Computed values

open-framework elemental silicon (Si24), +1.12% shear deformation between [010] and [100]
functional: SCC-DFTB (tight binding)
E$_{strained}$ − E$_{unstrained}$: 0.443 meV atom⁻¹
shearing stress: 0.575 GPa

ScNiGa [P-62m], -1.5% uniaxial strain along [1-100]
functional: DFT (r2SCAN)
average lateral strain: 0.533 %